A substitutional P impurity at the Si site in Cu$_{2}$HgSiSe$_{3}$S (#8) was studied in HSE06, where its transition level above valence band (+1/0) equals 1.08 eV and its transition level below conduction band (+1/0) equals 0.00 eV.